DFT results

| crystal | symmetry | method | ρ [g cm⁻³] | signed distance to the hull of all other phases (positive above) [meV/atom] | cohesive energy [eV/atom] | N(E_F) [per eV per atom] |
|---|---|---|---|---|---|---|
| Ba₃Mg₂In₃ | #63 | DFT-r2SCAN | 4.73 | 38 | 2.53 | 0.73 |
| Cs₃Mn₂Se₄ | #15 | DFT-r2SCAN | 4.27 | 49 | 3.26 | 0.49 |